First-principles data

Calculations on MgCdSSe (R3m, rhombohedral) (uniaxially strained by -2.4% along [0001]) with HSE06@PBE yield a calculated minimum direct energy gap of 2.534 eV. Measurements on unstrained SiC (3C, F-43m) find a smallest direct gap of 6.0 eV (298 K). With DFT-PBEsol, we obtain for 15R-carborundum (under +2.25% shear between [0001] and [11-20]) a calculated minimum direct energy gap of 3.086 eV. Calculations on PbZrO<sub>3</sub> (lead zirconium oxide) (Cmcm, orthorhombic) (under uniaxial strain of +2.4% in the [100] direction, other dimensions fixed) with DFT-PBE yield a calculated minimum direct energy gap of 2.242 eV. With r2SCANh, we obtain for Ba2MgBr6 (P-3m1) a calculated minimum direct energy gap of 4.530 eV. Calculations on Ba<sub>2</sub>ScNbO<sub>6</sub> (P4/mmm, tetragonal) (under uniaxial strain of +3% in the [110] direction, other dimensions fixed) with DFT-r2SCAN yield a calculated minimum direct energy gap of 0.966 eV. With HSE03, we obtain for Sr<sub>2</sub>TiSnO<sub>6</sub> (I4/m, tetragonal) (remark: doubtful: the step to a band edge, which was taken from another method's bands, may not hold here) a calculated minimum direct energy gap of 4.191 eV. With DFT-PBEsol, we obtain for ScGaN<sub>2</sub> (P3m1, trigonal) (in the ScInN<sub>2</sub> lattice) a calculated minimum direct energy gap of 1.458 eV. Experimentally, unstrained InAs (zincblende, F-43m) has a band gap of 0.35 eV (300 K). With PBEsol+D3, we obtain for zinc-blende InAs (F-43m) (-4.5% biaxial strain in the (001) plane, other dimensions held) a calculated minimum direct energy gap of 0.232 eV.